{"compound": "InAlPAs", "space_group": "R3m", "system": "neutral In_P, 28-atom supercell", "method": "rSCAN", "net spin moment of the cell [μB]": 2, "largest spin moment on one atom [μB]": 0.316}
{"compound": "Lu2NbVO8", "space_group": "I-4", "system": "neutral Lu vacancy (site 1 of 2), 24-atom cell", "method": "DFT-PBEsol", "net spin moment of the cell [μB]": 3, "largest spin moment on one atom [μB]": 0.256}
{"compound": "HfSnS₄", "space_group": "P3̄m1", "system": "P_S (next to 3 Hf), 1 in every 16 substituted", "method": "PBE+D3(BJ)", "remark": "doubtful", "net spin moment of the cell [μB]": 0.221, "largest spin moment on one atom [μB]": 0.032}
{"compound": "tetragonal silver indium sulfide", "system": "neutral In_Ag, 32-atom supercell", "method": "DFT-r2SCAN", "net spin moment of the cell [μB]": 0.001, "largest spin moment on one atom [μB]": 0.000}
{"compound": "GeSi₂N₄", "space_group": "R3m", "system": "C_N (site 4 of 4), 1 in every 16 substituted", "method": "PBEsol+D3(BJ)", "remark": "doubtful", "net spin moment of the cell [μB]": 0.360, "largest spin moment on one atom [μB]": 0.074}
{"compound": "cubic boron phosphide", "system": "Hg_B, 1 in every 27 substituted", "method": "DFT-r2SCAN", "remark": "doubtful", "net spin moment of the cell [μB]": 0.406, "largest spin moment on one atom [μB]": 0.049}
{"compound": "Mg₂TiGeO₆", "space_group": "R3", "system": "In_Ge, 1 in every 4 substituted", "method": "DFT-PBE", "net spin moment of the cell [μB]": 0.999, "largest spin moment on one atom [μB]": 0.104}
{"compound": "β-silicon nitride", "system": "neutral V_N (site 1 of 2), 28-atom supercell", "method": "WC", "remark": "doubtful", "net spin moment of the cell [μB]": 1}
{"compound": "LuSi₂NbO₈", "space_group": "I4̄m2", "system": "Fe_Si (site 1 of 2), 1 in every 6 substituted", "method": "DFT-r2SCAN", "remark": "doubtful", "net spin moment of the cell [μB]": 2}
{"compound": "W₂Mo₂S₅Se₃", "space_group": "P3m1", "system": "neutral V_W (site 1 of 2), 36-atom supercell", "method": "DFT (LDA)", "remark": "doubtful", "net spin moment of the cell [μB]": 0.000}
{"compound": "rock-salt BaS", "space_group": "Fm-3m", "system": "N substituting for S, 25% N", "method": "revPBE", "net spin moment of the cell [μB]": 1, "largest spin moment on one atom [μB]": 0.853}
{"compound": "Na₃AuS₂", "space_group": "R3̄c", "system": "Mn_Au, 1 in every 4 substituted", "method": "DFT-PBEsol", "net spin moment of the cell [μB]": 4, "largest spin moment on one atom [μB]": 3.666}
{"compound": "LuGa₂AlO₆", "space_group": "R3", "system": "Zn_Al, 1 in every 4 substituted", "method": "DFT-PBEsol", "net spin moment of the cell [μB]": 1, "largest spin moment on one atom [μB]": 0.105}
{"compound": "K₄BePAs", "space_group": "R3m", "system": "neutral Be_P, 28-atom supercell", "method": "HSE06@PBE", "remark": "doubtful: the moment doesn't fit the electron count, so bands are partly filled on this k-mesh", "net spin moment of the cell [μB]": 1.168, "largest spin moment on one atom [μB]": 0.069}
{"compound": "W₄S₃Se₃Te₂", "space_group": "P3m1", "system": "Bi_Te (site 1 of 2), 1 in every 6 substituted", "method": "vdW-DF-cx", "remark": "doubtful: the moment doesn't fit the electron count, so bands are partly filled on this k-mesh", "net spin moment of the cell [μB]": 0.504, "largest spin moment on one atom [μB]": 0.113}
{"compound": "TiCoSi", "space_group": "P6̄2m", "system": "Ru_Co, dopant: Ru, 16.7%", "method": "DFT-PBEsol", "remark": "doubtful", "net spin moment of the cell [μB]": 0.277}
{"compound": "quartz-type germanium dioxide", "system": "neutral V_Ge, 27-atom supercell", "method": "DFT-r2SCAN", "net spin moment of the cell [μB]": 4, "largest spin moment on one atom [μB]": 0.848}
{"compound": "Mg₂AlN₂I", "space_group": "I4̄m2", "system": "neutral V_I, 30-atom supercell", "method": "DFT-r2SCAN", "net spin moment of the cell [μB]": 1, "largest spin moment on one atom [μB]": 0.026}
{"compound": "wurtzite cadmium sulfide", "space_group": "P6₃mc", "system": "Sb_S, 1 in every 18 substituted", "method": "WC", "remark": "doubtful", "net spin moment of the cell [μB]": 0.999}
{"compound": "SnPN3", "space_group": "Amm2", "system": "neutral P vacancy, 30-atom cell", "method": "DFT-r2SCAN", "net spin moment of the cell [μB]": 5, "largest spin moment on one atom [μB]": 1.048}
{"compound": "K₂NaCl₃", "space_group": "P3̄m1", "system": "O_Cl (next to 6 K), 1 in every 12 substituted", "method": "DFT-PBEsol", "net spin moment of the cell [μB]": 0.999}
{"compound": "aluminum nitride", "system": "C_N, dopant: C, 6.25%", "method": "DFT-r2SCAN", "net spin moment of the cell [μB]": 1, "largest spin moment on one atom [μB]": 0.366}
{"compound": "Pb3ZrTi2O9", "space_group": "Pmm2", "system": "Cl substituting for O (site 3 of 6), 1 in 18", "method": "DFT (LDA)", "remark": "doubtful: the moment doesn't fit the electron count, so bands are partly filled on this k-mesh", "net spin moment of the cell [μB]": 0.559, "largest spin moment on one atom [μB]": 0.124}
{"compound": "ScBiSb₂Te₆", "system": "neutral Bi_Te (site 5 of 6) in a sheet, 20-atom supercell", "method": "DFT (LDA)", "remark": "doubtful", "net spin moment of the cell [μB]": 0.000, "largest spin moment on one atom [μB]": 0.000}
{"compound": "Ga5AlN6", "space_group": "Cm", "system": "Zn substituting for Ga (site 3 of 5), 10% Zn", "method": "revPBE+D3", "remark": "doubtful", "net spin moment of the cell [μB]": 0.112, "largest spin moment on one atom [μB]": 0.031}
{"compound": "Cd3ZnTe2Se2", "space_group": "Cmm2", "system": "neutral Zn vacancy, 32-atom cell", "method": "DFT-PBE", "remark": "doubtful: the moment doesn't fit the electron count, so bands are partly filled on this k-mesh", "net spin moment of the cell [μB]": 0.738, "largest spin moment on one atom [μB]": 0.106}
{"compound": "Cd₅STe₄", "space_group": "Cm", "system": "As_Te (site 2 of 4), 1 in every 12 substituted", "method": "WC", "remark": "doubtful", "net spin moment of the cell [μB]": 0.012, "largest spin moment on one atom [μB]": 0.002}
{"compound": "magnesium titanate", "system": "Cl_O in a sheet, 1 in every 18 substituted", "method": "WC", "net spin moment of the cell [μB]": 1, "largest spin moment on one atom [μB]": 0.338}
{"compound": "ilmenite-type MnNiO₃", "system": "neutral V_Ni, 40-atom supercell", "method": "r2SCAN+rVV10", "net spin moment of the cell [μB]": 7.999, "largest spin moment on one atom [μB]": 2.703}
{"compound": "TlInP₂S₇", "space_group": "C2", "system": "Ge_P, 1 in every 6 substituted", "method": "DFT (LDA)", "remark": "doubtful: the moment doesn't fit the electron count, so bands are partly filled on this k-mesh", "net spin moment of the cell [μB]": 0.513, "largest spin moment on one atom [μB]": 0.190}
{"compound": "MgAgAs-type ScAuSn", "system": "Mn_Sc, 1 in every 8 substituted", "method": "r2SCAN+rVV10", "remark": "doubtful: the moment doesn't fit the electron count, so bands are partly filled on this k-mesh", "net spin moment of the cell [μB]": 4.222, "largest spin moment on one atom [μB]": 4.379}
{"compound": "chromite (FeCr₂O₄)", "system": "neutral Fe_Cr, 28-atom supercell", "method": "DFT-PBE", "net spin moment of the cell [μB]": 8.149, "largest spin moment on one atom [μB]": 3.457}